Relaxed structures from a DFT study of these cases:
- S on Si's site with added H near the interface of SiO2 on Si0.75Ge0.25(001) strained to Si
- S on Si's site near the interface of SiO2 on Si0.75Ge0.25(001) strained to Si

They can include metastable forms and reference structures, such as a clean host or a free molecule. Learned potentials proposed many of the starting structures, and made any amorphous part.

A periodic cell (Ge20H7O69SSi112, charge +1), relaxed in r2SCAN:
209
Lattice="10.8886 0 0 0 10.8886 0 0.5327 0.1803 30.2467" pbc="T T T"
O 8.326 2.691 0.241
O 2.81 8.183 0.155
Si 4.399 4.104 0.63
Si 1.654 7.087 0.594
Si 3.932 9.306 0.62
Si 1.278 1.264 0.705
Si 7.446 7.361 0.742
Si 9.135 9.087 0.734
Si 7.245 1.552 0.755
Si 9.443 3.76 0.821
Si 2.808 5.4 1.842
Si 8.313 5.504 1.944
Si 5.576 8.185 1.928
Si 2.823 0.024 1.962
Si 5.676 2.753 2.045
Si 0.086 8.186 1.96
Si 8.284 10.831 2.086
Si 0.044 2.593 2.17
Si 4.199 6.76 3.248
Si 4.209 1.385 3.315
Si 1.494 4.053 3.309
Si 1.465 9.538 3.331
Si 6.996 4.134 3.383
Si 9.686 6.778 3.359
Si 6.844 9.529 3.394
Si 9.609 1.258 3.506
Si 2.863 8.155 4.641
Si 2.865 2.737 4.697
Ge 0.123 5.384 4.746
Ge 5.526 5.426 4.728
Si 8.282 8.155 4.692
Si 8.304 2.735 4.764
Ge 0.117 10.8 4.829
Ge 5.497 10.884 4.775
Ge 1.511 1.373 6.143
Si 4.179 4.058 6.135
Ge 1.518 6.814 6.103
Ge 6.925 6.818 6.139
Si 4.143 9.48 6.134
Ge 6.923 1.383 6.152
Si 9.652 4.029 6.173
Si 9.604 9.439 6.16
Si 5.531 2.726 7.518
Si 2.844 5.426 7.507
Si 8.291 5.406 7.505
Si 10.996 8.129 7.515
Si 5.519 8.169 7.529
Si 2.83 10.849 7.528
Si 8.282 10.837 7.502
Si 11.003 2.691 7.558
Si 9.627 1.287 8.884
Si 4.174 1.36 8.858
Si 6.928 4.049 8.862
Si 1.504 4.057 8.878
Si 4.149 6.806 8.896
Si 9.643 6.769 8.863
Si 1.464 9.482 8.887
Si 6.913 9.512 8.877
Si 8.267 2.656 10.208
Ge 5.524 5.401 10.231
Si 8.286 8.133 10.205
Ge 5.517 10.883 10.247
Si 2.87 2.726 10.251
Ge 10.981 5.378 10.26
Si 2.811 8.179 10.305
Ge 10.992 10.808 10.318
Si 9.627 3.947 11.583
Ge 6.919 6.793 11.61
Ge 1.534 1.361 11.669
Ge 6.865 1.397 11.686
Si 4.203 4.052 11.679
Ge 1.458 6.752 11.727
Si 9.555 9.43 11.684
Si 4.172 9.552 11.678
Si 8.238 5.281 12.869
Si 11.014 2.703 13.018
Si 5.568 8.204 12.976
Si 8.218 10.839 12.983
Si 2.931 5.434 13.072
Si 11.006 8.197 13.091
Si 2.92 10.953 13.115
Si 5.532 2.785 13.154
H 9.214 6.11 13.587
Si 9.611 1.282 14.256
Si 1.514 9.538 14.338
Si 1.541 4.063 14.362
Si 4.289 6.886 14.382
Si 6.901 9.51 14.395
Si 6.98 4.137 14.464
Si 4.206 1.449 14.583
S 10.207 7.427 15.17
Si 10.939 10.805 15.615
Si 8.373 2.674 15.673
Si 2.856 8.2 15.7
Ge 5.821 5.749 15.83
Ge 0.342 5.379 15.932
Si 8.283 8.361 15.926
Ge 5.636 10.925 15.914
Si 3.025 3.033 15.975
O 1.071 1.014 16.286
Si 10.019 3.661 17.004
Si 4.254 4.655 17.11
Si 4.008 9.636 17.105
Si 7.327 1.223 17.18
Si 1.905 6.658 17.189
Si 9.467 9.876 17.193
Si 0.807 2.083 17.475
O 2.308 2.718 17.478
Ge 6.983 7.169 17.522
O 8.444 0.154 17.736
O 3.125 5.701 17.702
H 3.07 10.566 17.796
O 5.043 4.034 18.382
H 9.582 4.047 18.351
O 6.801 2.073 18.459
O 1.144 7.294 18.47
O 10.028 9.038 18.484
Si 5.38 8.592 18.631
O 11.192 1.248 18.761
Si 6.337 3.458 19.151
O 7.571 4.519 19.191
O 9.631 6.473 19.208
Si 10.671 7.734 19.22
Si 8.058 6.062 19.432
O 5.973 9.89 19.457
O 4.809 7.552 19.765
Si 10.935 1.285 20.365
O 5.864 3.15 20.642
O 9.35 1.234 20.738
O 11.082 8.181 20.711
O 0.698 2.664 20.855
O 4.668 0.825 21.011
O 7.794 6.367 21.009
Si 5.666 10.448 20.962
O 0.724 10.828 20.978
O 3.275 3.007 21.246
Si 4.596 7.696 21.378
Si 4.727 2.376 21.489
O 1.613 5.019 21.606
O 7.062 10.941 21.573
O 3.067 7.306 21.712
Si 10.962 9.498 21.651
Si 1.796 3.4 21.782
O 4.966 9.228 21.774
Si 8.614 0.305 21.861
O 9.377 9.766 21.876
O 5.546 6.691 22.197
Si 7.04 6.133 22.44
Si 2.347 6.117 22.545
O 7.009 4.571 22.885
O 5.221 2.55 23.02
O 0.805 9.23 23.053
O 8.744 1.015 23.294
O 1.5 2.873 23.274
O 3.479 5.281 23.344
O 1.349 6.74 23.64
O 7.711 6.996 23.628
Si 6.216 3.526 23.856
H 1.948 3.262 24.034
Si 0.677 8.097 24.2
O 10.03 7.772 24.488
O 7.207 2.585 24.712
Si 8.086 1.225 24.75
O 5.344 4.402 24.901
Si 3.913 5.14 24.887
Si 8.6 7.242 24.959
O 7.183 10.809 25.137
O 2.744 4.206 25.526
O 1.375 8.616 25.54
O 4.017 6.59 25.575
O 9.311 1.431 25.781
O 8.741 5.831 25.756
O 7.975 8.388 25.926
O 5.448 8.824 25.936
Si 6.884 9.566 26.148
H 2.822 10.622 26.091
O 0.751 2.693 26.376
Si 4.543 7.676 26.659
Si 2.153 9.458 26.68
Si 2.025 3.575 26.831
Si 10.156 2.243 26.885
O 9.36 3.62 27.225
Si 8.966 5.197 27.231
O 3.267 8.435 27.308
O 3.102 2.628 27.569
O 6.915 10.197 27.645
O 5.272 4.163 27.652
O 1.615 4.799 27.793
O 5.399 6.844 27.766
O 1.096 9.973 27.794
O 10.167 6.043 27.948
O 5.356 1.455 27.969
O 10.361 1.209 28.124
O 7.592 5.361 28.056
Si 4.553 2.828 28.246
Si 6.011 5.452 28.329
Si 6.139 0.241 28.714
Si 0.575 5.534 28.782
Si 11.015 10.773 28.809
O 9.901 9.747 29.405
O 1.379 6.734 29.508
O 5.092 10.198 29.531
H 7.693 7.316 29.554
O 7.209 0.936 29.699
O 4.401 3.12 29.836
O 10.927 4.447 29.845
O 5.756 5.366 29.938
H 2.33 2.379 29.952
O 0.938 0.323 30.134

A periodic cell (Ge20H7O69SSi112, charge +1), relaxed in r2SCAN:
209
Lattice="10.8886 0 0 0 10.8886 0 0.5327 0.1803 30.2467" pbc="T T T"
O 2.856 8.215 0.105
O 8.374 2.734 0.219
Si 1.691 7.129 0.546
Si 4.452 4.132 0.641
Si 3.97 9.342 0.579
Si 1.314 1.309 0.684
Si 7.298 1.595 0.736
Si 7.504 7.391 0.713
Si 9.189 9.114 0.709
Si 9.486 3.802 0.806
Si 2.851 5.442 1.801
Si 2.872 0.061 1.92
Si 8.373 5.545 1.926
Si 0.15 8.227 1.925
Si 5.631 8.226 1.878
Si 5.747 2.793 2.038
Si 8.35 10.871 2.044
Si 0.101 2.646 2.147
Si 4.262 6.798 3.196
Si 4.275 1.414 3.27
Si 1.563 4.097 3.273
Si 9.769 6.815 3.32
Si 1.532 9.572 3.292
Si 6.912 9.567 3.342
Si 7.069 4.173 3.362
Si 9.675 1.293 3.465
Si 2.946 2.78 4.643
Si 2.94 8.193 4.59
Si 8.371 8.205 4.629
Ge 5.574 0.035 4.724
Si 8.384 2.772 4.727
Ge 0.21 5.429 4.709
Ge 5.597 5.474 4.681
Ge 0.193 10.842 4.778
Ge 1.598 1.412 6.073
Ge 7.003 1.417 6.105
Si 4.267 4.091 6.082
Si 9.743 4.067 6.118
Ge 1.62 6.846 6.063
Ge 7.027 6.866 6.06
Si 4.228 9.515 6.072
Si 9.693 9.48 6.109
Si 8.388 5.458 7.428
Si 5.635 8.214 7.44
Si 8.373 10.879 7.449
Si 0.215 2.73 7.484
Si 5.625 2.771 7.468
Si 2.958 5.46 7.465
Si 0.21 8.171 7.454
Si 2.923 10.897 7.452
Si 9.734 1.335 8.806
Si 4.261 1.399 8.79
Si 1.603 4.08 8.809
Si 7.043 4.105 8.785
Si 4.326 6.835 8.814
Si 9.739 6.813 8.789
Si 1.589 9.516 8.809
Si 6.999 9.552 8.812
Si 8.394 2.736 10.118
Si 8.37 8.166 10.127
Si 2.968 2.76 10.191
Ge 0.211 5.432 10.167
Ge 5.68 5.438 10.205
Si 3.012 8.225 10.172
Ge 0.2 10.834 10.213
Ge 5.614 10.938 10.178
Si 9.758 4.013 11.515
Ge 1.676 6.803 11.525
Ge 1.626 1.357 11.568
Ge 6.971 1.497 11.56
Si 4.315 4.093 11.609
Ge 7.08 6.831 11.63
Si 9.64 9.477 11.565
Si 4.331 9.562 11.618
Si 11.101 8.109 12.82
Si 8.288 10.928 12.835
Si 0.252 2.737 12.906
Si 8.416 5.306 12.915
Si 3.056 5.486 12.987
Si 5.719 8.239 12.991
Si 2.983 10.911 13
Si 5.656 2.85 13.08
S 9.954 6.495 13.999
Si 9.661 1.396 14.11
Si 1.715 4.026 14.235
Si 1.514 9.493 14.21
Si 7.06 9.623 14.345
Si 4.303 1.432 14.439
Si 4.372 6.926 14.368
Si 7.052 4.195 14.542
Si 10.721 10.623 15.314
Ge 0.308 5.25 15.643
Si 2.822 8.192 15.616
Si 8.982 9.103 15.585
Si 8.352 2.557 15.677
Si 3.068 2.908 15.832
Ge 5.599 10.876 15.82
Ge 5.86 5.873 15.96
H 9.4 7.74 15.977
O 11.17 0.346 16.767
Si 10.043 3.555 16.889
O 2.168 2.164 17.009
Si 1.679 6.684 16.99
Si 3.912 9.657 17.03
Si 4.124 4.677 17.101
Si 7.134 1.169 17.21
Si 0.637 1.789 17.426
O 2.83 5.63 17.514
H 2.959 10.67 17.55
Si 8.374 9.356 17.728
Ge 6.835 7.413 17.864
O 7.931 10.905 18.076
H 9.609 4.104 18.187
O 0.839 7.33 18.219
O 6.516 2.226 18.265
O 4.791 4.183 18.5
O 9.609 8.931 18.718
Si 5.028 8.6 18.762
O 0.454 1.529 18.99
Si 6.115 3.511 19.155
O 7.381 4.532 19.234
O 9.519 6.318 19.236
Si 10.476 7.639 19.213
Si 7.922 6.049 19.527
O 5.64 9.885 19.587
O 4.268 7.66 19.859
Si 10.892 1.237 20.504
O 5.705 3.035 20.621
O 9.279 1.086 20.71
O 11.07 8.062 20.652
O 0.667 10.711 20.974
O 7.794 6.36 21.117
Si 5.52 10.373 21.132
O 4.545 0.753 21.269
O 0.509 2.519 21.315
O 3.139 2.938 21.316
Si 4.373 7.661 21.484
Si 4.604 2.337 21.577
Si 10.918 9.362 21.622
O 6.994 10.799 21.607
Si 8.559 0.165 21.85
O 1.487 4.905 21.859
O 9.331 9.627 21.863
Si 1.719 3.29 22.033
O 2.891 7.264 21.962
O 4.872 9.134 21.961
O 5.423 6.581 22.062
Si 6.918 6.118 22.462
Si 2.241 6.019 22.757
O 6.957 4.549 22.871
O 0.77 9.067 23.02
O 5.136 2.594 23.08
O 8.742 0.903 23.268
O 3.468 5.222 23.446
O 1.658 2.763 23.549
O 7.462 6.997 23.707
Si 6.207 3.514 23.874
O 1.268 6.618 23.892
H 2.174 3.197 24.238
Si 0.555 8.027 24.241
O 9.875 7.742 24.369
Si 8.112 1.193 24.72
O 7.228 2.547 24.655
O 5.412 4.408 24.965
Si 3.969 5.121 24.969
Si 8.481 7.224 24.95
O 7.199 10.797 25.146
O 2.835 4.171 25.632
O 4.066 6.596 25.596
O 1.141 8.628 25.605
O 9.347 1.447 25.732
O 8.697 5.814 25.729
H 2.76 10.554 25.919
O 7.938 8.365 25.969
O 5.423 8.88 25.988
Si 6.883 9.578 26.173
O 0.759 2.722 26.439
Si 2.082 9.463 26.625
Si 4.524 7.711 26.678
Si 10.145 2.261 26.873
Si 2.043 3.577 26.905
O 9.324 3.625 27.204
Si 8.948 5.204 27.208
O 3.193 8.436 27.25
O 3.094 2.62 27.669
O 5.228 4.222 27.676
O 6.961 10.234 27.655
O 1.65 4.846 27.809
O 5.373 6.902 27.811
O 1.147 10.086 27.789
O 5.407 1.511 27.943
O 10.166 6.047 27.904
O 7.577 5.394 28.038
O 10.309 1.231 28.119
Si 4.572 2.854 28.273
Si 6.002 5.5 28.338
Si 6.175 0.292 28.699
Si 0.58 5.585 28.758
Si 11.024 10.827 28.798
O 9.947 9.754 29.376
O 1.369 6.801 29.477
H 7.773 7.329 29.524
O 5.109 10.252 29.493
O 7.236 0.981 29.693
O 10.955 4.496 29.827
H 2.372 2.418 29.932
O 4.477 3.118 29.871
O 5.795 5.401 29.95
O 0.921 0.398 30.133

A periodic cell (Ge20H7O69SSi112, charge +1), relaxed in r2SCAN:
209
Lattice="10.8886 0 0 0 10.8886 0 0.5327 0.1803 30.2467" pbc="T T T"
O 2.833 8.189 0.142
O 8.348 2.704 0.244
Si 4.421 4.118 0.641
Si 1.671 7.099 0.58
Si 3.946 9.316 0.617
Si 1.292 1.274 0.706
Si 7.473 7.366 0.742
Si 9.157 9.095 0.732
Si 7.266 1.566 0.755
Si 9.464 3.773 0.826
Si 2.829 5.415 1.836
Si 0.116 8.199 1.949
Si 5.602 8.197 1.917
Si 2.841 0.031 1.959
Si 5.706 2.768 2.047
Si 8.345 5.517 1.951
Si 8.312 10.843 2.077
Si 0.073 2.609 2.17
Si 4.231 6.769 3.237
Si 4.242 1.391 3.304
Si 1.532 4.064 3.304
Si 1.492 9.542 3.327
Si 7.03 4.143 3.383
Si 9.734 6.789 3.352
Si 6.879 9.537 3.385
Si 9.64 1.266 3.498
Si 2.901 8.163 4.629
Si 2.908 2.748 4.686
Ge 0.173 5.397 4.742
Ge 5.562 5.439 4.719
Si 8.333 8.169 4.675
Si 8.343 2.744 4.757
Ge 0.15 10.809 4.82
Ge 5.537 10.898 4.763
Ge 1.556 1.378 6.12
Ge 6.964 1.394 6.146
Si 4.228 4.061 6.128
Ge 1.577 6.816 6.103
Ge 6.989 6.823 6.11
Si 4.188 9.487 6.112
Si 9.703 4.036 6.155
Si 9.643 9.451 6.159
Si 0.166 2.697 7.531
Si 5.582 2.737 7.521
Si 2.914 5.429 7.511
Si 8.343 5.407 7.486
Si 0.158 8.134 7.498
Si 5.593 8.181 7.481
Si 2.881 10.861 7.503
Si 8.323 10.857 7.503
Si 4.218 1.367 8.847
Si 9.689 6.773 8.84
Si 9.685 1.31 8.872
Si 1.556 4.048 8.856
Si 7.002 4.049 8.863
Si 4.281 6.807 8.859
Si 1.53 9.483 8.853
Si 6.936 9.532 8.861
Si 2.919 2.727 10.244
Si 8.334 2.669 10.23
Ge 11.044 5.383 10.223
Si 2.947 8.189 10.212
Si 8.326 8.154 10.158
Ge 5.637 5.41 10.254
Ge 11.048 10.812 10.272
Ge 5.546 10.899 10.258
Ge 1.576 1.338 11.643
Si 9.714 3.97 11.602
Ge 1.629 6.756 11.567
Si 9.606 9.439 11.616
Ge 6.93 1.383 11.693
Si 4.278 4.053 11.655
Ge 7.023 6.847 11.654
Si 4.208 9.545 11.685
Si 8.382 5.346 12.929
Si 11.06 8.068 12.857
Si 11.074 2.665 13.012
Si 2.984 5.422 13.026
Si 5.609 8.221 13.006
Si 8.254 10.787 12.993
Si 5.59 2.794 13.142
Si 2.868 10.882 13.13
S 9.909 6.544 14.054
Si 9.603 1.293 14.239
Si 1.665 3.975 14.319
Si 1.354 9.44 14.337
Si 4.281 6.899 14.366
Si 7.008 4.218 14.494
Si 6.918 9.508 14.462
Si 4.229 1.419 14.566
Si 8.366 2.7 15.649
Si 10.814 10.765 15.64
Ge 0.328 5.327 15.674
Si 2.829 8.23 15.662
Ge 5.765 5.789 15.875
Ge 5.629 10.931 15.919
Si 3.071 2.963 15.97
H 9.131 7.502 16.011
Si 8.033 8.459 16.232
O 1 0.934 16.301
Si 10.048 3.68 16.928
Si 1.763 6.7 17.041
Si 4.16 4.672 17.106
Si 3.914 9.717 17.083
Si 7.266 1.316 17.173
Si 9.317 9.977 17.305
O 2.307 2.633 17.44
Si 0.786 2.05 17.459
O 2.908 5.653 17.563
H 2.947 10.698 17.643
Ge 6.696 7.235 17.691
O 8.433 0.371 17.838
H 9.589 4.216 18.219
O 0.954 7.306 18.303
O 6.621 2.207 18.359
O 4.913 4.211 18.471
O 9.963 9.168 18.576
Si 5.112 8.629 18.718
O 11.179 1.277 18.785
Si 6.222 3.553 19.157
O 7.495 4.569 19.207
O 9.486 6.565 19.177
Si 10.57 7.783 19.183
Si 7.932 6.129 19.462
O 5.822 9.877 19.527
O 4.435 7.665 19.852
Si 10.906 1.273 20.386
O 5.796 3.155 20.641
O 9.319 1.2 20.744
O 11.088 8.159 20.665
O 0.642 2.651 20.916
Si 5.599 10.441 21.041
O 0.702 10.811 20.986
O 4.62 0.83 21.091
O 7.736 6.412 21.052
O 3.22 3.015 21.268
Si 4.674 2.391 21.516
Si 4.443 7.739 21.478
Si 10.948 9.46 21.631
O 7.033 10.904 21.587
O 1.552 5.013 21.676
Si 1.745 3.391 21.829
Si 8.591 0.259 21.863
O 2.942 7.36 21.917
O 4.912 9.239 21.895
O 9.36 9.722 21.855
O 5.445 6.677 22.158
Si 6.944 6.159 22.454
Si 2.257 6.095 22.654
O 6.956 4.591 22.879
O 5.175 2.578 23.042
O 0.785 9.162 23.033
O 8.738 0.96 23.3
O 1.48 2.85 23.323
O 3.429 5.261 23.395
O 7.568 7.018 23.673
O 1.237 6.664 23.762
Si 6.195 3.538 23.861
H 1.952 3.23 24.073
Si 0.591 8.075 24.217
O 9.919 7.817 24.432
Si 8.074 1.217 24.745
O 7.207 2.585 24.679
O 5.347 4.412 24.927
Si 3.905 5.129 24.925
Si 8.522 7.256 24.961
O 7.156 10.815 25.148
O 2.758 4.174 25.565
O 4.003 6.588 25.596
O 1.255 8.617 25.568
O 8.727 5.845 25.746
O 9.294 1.439 25.781
O 7.925 8.385 25.962
O 5.406 8.851 25.961
H 2.779 10.591 26.012
Si 6.85 9.58 26.165
O 0.737 2.692 26.403
Si 4.507 7.691 26.672
Si 2.101 9.462 26.656
Si 10.131 2.253 26.89
Si 2.013 3.567 26.862
O 9.337 3.635 27.218
Si 8.949 5.214 27.222
O 3.21 8.438 27.291
O 3.081 2.625 27.622
O 5.234 4.191 27.665
O 6.909 10.216 27.656
O 1.607 4.815 27.792
O 5.365 6.872 27.79
O 1.094 10.03 27.789
O 10.152 6.051 27.948
O 5.364 1.484 27.971
O 7.567 5.384 28.035
O 10.32 1.228 28.139
Si 4.544 2.844 28.266
Si 5.991 5.476 28.332
Si 6.141 0.268 28.72
Si 0.568 5.554 28.778
Si 11.004 10.801 28.812
O 9.91 9.752 29.402
O 1.377 6.753 29.501
O 5.09 10.228 29.533
H 7.732 7.308 29.554
O 7.216 0.958 29.702
O 10.937 4.463 29.845
O 4.423 3.125 29.859
O 5.769 5.381 29.944
H 2.352 2.384 29.955
O 0.925 0.353 30.139

A periodic cell (Ge20H7O69SSi112, net moment 1 μB), relaxed in r2SCAN:
209
Lattice="10.8886 0 0 0 10.8886 0 0.5327 0.1803 30.2467" pbc="T T T"
O 2.835 8.215 0.101
O 8.356 2.733 0.216
Si 1.667 7.131 0.544
Si 3.951 9.34 0.582
Si 1.29 1.314 0.687
Si 7.279 1.595 0.738
Si 4.42 4.13 0.652
Si 7.476 7.397 0.721
Si 9.166 9.115 0.717
Si 9.461 3.805 0.812
Si 2.822 5.445 1.808
Si 2.854 0.068 1.917
Si 8.348 5.551 1.929
Si 0.13 8.232 1.925
Si 5.605 8.231 1.891
Si 5.727 2.796 2.038
Si 8.329 10.876 2.051
Si 0.077 2.649 2.153
Si 4.234 6.802 3.206
Si 4.252 1.423 3.272
Si 1.532 4.106 3.283
Si 9.745 6.826 3.319
Si 1.51 9.581 3.292
Si 7.045 4.18 3.366
Si 6.888 9.578 3.351
Si 9.65 1.302 3.476
Si 2.924 2.791 4.646
Si 2.914 8.204 4.598
Si 8.352 8.217 4.632
Ge 5.551 0.051 4.731
Si 8.359 2.786 4.736
Ge 0.181 5.448 4.715
Ge 5.576 5.482 4.69
Ge 0.175 10.851 4.784
Ge 1.577 1.427 6.078
Ge 6.974 1.436 6.116
Si 4.241 4.103 6.091
Si 9.713 4.094 6.125
Ge 1.589 6.863 6.074
Ge 7.009 6.879 6.063
Si 4.202 9.532 6.077
Si 9.669 9.493 6.117
Si 8.356 5.476 7.45
Si 5.618 8.233 7.435
Si 0.198 2.764 7.477
Si 5.596 2.787 7.487
Si 2.933 5.476 7.471
Si 0.181 8.188 7.472
Si 2.902 10.916 7.463
Si 8.352 10.901 7.453
Si 4.237 1.414 8.817
Si 9.712 1.383 8.789
Si 1.586 4.095 8.823
Si 7.002 4.127 8.814
Si 9.714 6.826 8.812
Si 4.309 6.854 8.802
Si 1.562 9.545 8.818
Si 6.974 9.574 8.811
Si 8.376 2.763 10.129
Si 8.337 8.195 10.132
Ge 5.601 0.067 10.2
Si 2.947 2.778 10.225
Ge 0.195 5.438 10.185
Ge 5.623 5.461 10.231
Si 3.007 8.247 10.156
Ge 11.067 10.906 10.193
Si 9.722 4.039 11.543
Ge 1.674 6.837 11.502
Si 9.613 9.563 11.514
Ge 1.588 1.398 11.61
Ge 6.954 1.529 11.579
Ge 7.028 6.862 11.627
Si 4.299 9.583 11.629
Si 4.266 4.119 11.671
Si 11.057 8.175 12.699
Si 8.43 5.416 12.906
Si 8.265 10.953 12.855
Si 11.097 2.77 12.965
Si 5.666 8.245 13.008
Si 2.959 10.93 13.022
Si 5.67 2.889 13.114
Si 2.959 5.492 13.051
S 10.075 6.544 13.79
Si 9.654 1.374 14.166
Si 1.499 9.45 14.172
Si 7.029 9.623 14.345
Si 1.587 4.08 14.369
Si 4.338 6.909 14.394
Si 4.302 1.456 14.451
Si 7.128 4.226 14.558
Si 10.703 10.528 15.302
Si 8.95 9.002 15.545
Si 2.736 8.115 15.634
Si 8.377 2.544 15.75
Si 3.017 2.892 15.842
H 9.288 7.595 15.844
Ge 5.559 10.857 15.835
Ge 11.089 5.127 15.972
Ge 5.857 5.831 15.96
O 11.178 0.147 16.79
O 2.165 2.01 16.96
Si 3.876 9.584 17.013
Si 10.073 3.337 17.125
Si 4.139 4.632 17.131
Si 1.682 6.574 17.103
Si 7.137 1.107 17.218
Si 0.674 1.576 17.465
O 2.962 5.675 17.635
H 2.965 10.585 17.622
Si 8.399 9.271 17.707
Ge 6.84 7.353 17.871
O 7.949 10.82 18.043
O 6.57 2.123 18.35
O 0.915 7.306 18.348
H 9.597 3.709 18.475
O 4.837 4.084 18.499
Si 5.022 8.543 18.74
O 9.622 8.863 18.728
O 0.664 1.249 19.038
Si 6.156 3.441 19.176
O 7.41 4.476 19.255
O 9.545 6.261 19.262
Si 10.495 7.591 19.262
Si 7.942 5.999 19.529
O 5.608 9.853 19.559
O 4.261 7.628 19.865
Si 10.978 1.129 20.527
O 9.354 0.992 20.683
O 5.738 3.012 20.66
O 11.027 8.016 20.734
O 7.804 6.315 21.126
Si 5.537 10.335 21.102
O 0.719 10.647 21.14
O 4.576 0.72 21.288
O 0.54 2.481 21.264
O 3.167 2.899 21.335
Si 4.382 7.634 21.482
O 7.028 10.749 21.543
Si 4.633 2.302 21.595
Si 10.921 9.299 21.724
Si 8.579 0.135 21.835
O 1.515 4.876 21.83
Si 1.731 3.258 22.007
O 2.902 7.248 21.992
O 4.904 9.101 21.957
O 9.341 9.6 21.974
O 5.423 6.543 22.06
Si 6.918 6.085 22.46
Si 2.259 5.978 22.749
O 6.959 4.523 22.898
O 5.148 2.556 23.11
O 0.77 8.98 23.119
O 8.696 0.948 23.224
O 3.488 5.178 23.437
O 1.627 2.751 23.532
O 7.444 6.974 23.712
Si 6.206 3.492 23.899
O 1.284 6.522 23.914
H 2.143 3.185 24.22
Si 0.553 7.909 24.304
O 9.877 7.611 24.412
Si 8.114 1.185 24.703
O 7.225 2.537 24.703
O 5.407 4.384 24.988
Si 3.968 5.103 24.967
Si 8.449 7.171 24.967
O 7.222 10.773 25.13
O 2.82 4.173 25.634
O 4.066 6.585 25.584
O 9.37 1.423 25.696
O 1.116 8.477 25.695
O 8.604 5.761 25.759
H 2.689 10.461 25.868
O 7.941 8.345 25.969
O 5.429 8.867 25.974
Si 6.89 9.564 26.164
O 0.754 2.717 26.436
Si 2.062 9.386 26.645
Si 4.54 7.691 26.668
Si 10.145 2.232 26.857
Si 2.039 3.568 26.907
O 9.307 3.581 27.205
Si 8.924 5.159 27.226
O 3.221 8.412 27.269
O 6.955 10.23 27.643
O 3.091 2.604 27.659
O 5.226 4.206 27.685
O 1.651 4.827 27.829
O 5.409 6.88 27.784
O 1.153 10.042 27.81
O 10.162 6.012 27.873
O 5.396 1.498 27.951
O 10.311 1.192 28.092
O 7.584 5.34 28.106
Si 4.562 2.842 28.28
Si 6.001 5.479 28.353
Si 6.169 0.278 28.699
Si 0.568 5.575 28.757
Si 11.02 10.801 28.8
O 9.931 9.743 29.379
O 1.346 6.802 29.468
H 7.738 7.344 29.531
O 5.107 10.233 29.49
O 7.231 0.971 29.69
O 10.928 4.5 29.829
H 2.336 2.425 29.928
O 4.453 3.114 29.875
O 5.751 5.409 29.957
O 0.906 0.397 30.13
